DFT results

a free-standing (101) film of 6 cation layers cut from tetragonal (P42/nmc) ZrO2, indexed on a 3.6 × 3.6 × 5.2 Å cell, with 2 H2O taken up on each face, doped with 1 La for Zr and 1 interstitial H per 45 Å² cell, dopants in the second cation layer
functional: one-shot HSE06 on r2SCAN+rVV10 orbitals and geometries
remark: the same calculation in r2SCAN+rVV10 missed its lab check
segregation energy from the film's middle (negative if favorable): -0.496 eV per La

antipolar o-Hf0.5Zr0.5O2 (001) film (Pbca, freestanding, 6 cation layers thick), indexed on a 10.0 × 5.2 × 5.1 Å cell, Hf and Zr in alternate planes, bare, doped with 2 La for Hf and 1 O vacancy per 53 Å² cell, dopants in the second cation layer
functional: r2SCAN on r2SCAN+rVV10 geometries
remark: the same calculation in r2SCAN+rVV10 missed its lab check; the doped film is only metastable with the dopants in the middle
segregation energy from the film's middle (negative if favorable): -0.702 eV per La

a free-standing (101) film of 6 cation layers cut from tetragonal (P42/nmc) HfO2, indexed on a 3.6 × 3.6 × 5.2 Å cell, with 2 H2O taken up on each face, doped with 2 La for Hf and 1 O vacancy per 45 Å² cell, dopants in the second cation layer at the face with the lower vacuum level before doping
functional: r2SCAN+rVV10
remark: this method missed its lab check; the doped film is only metastable with the dopants in the middle
segregation energy from the film's middle (negative if favorable): -0.089 eV per La

unsupported (101) thin film of I41/amd anatase TiO2 with a thickness of 6 metal-atom layers, 2×1 cell, bare, doped with 1 La for Ti and 1 F for O per 39 Å² cell, dopants in the second cation layer
functional: r2SCAN on r2SCAN+rVV10 geometries
remark: the same calculation in r2SCAN+rVV10 missed its lab check
segregation energy from the film's middle (negative if favorable): -0.224 eV per La